## CaCo2MnO6 (P-6c2)
r2SCAN results
largest atomic magnetic moment: 2.54 μ_B
magnetization: 0.31 T
energy advantage of parallel spin alignment over the best alternative arrangement: 0.0 meV per magnetic atom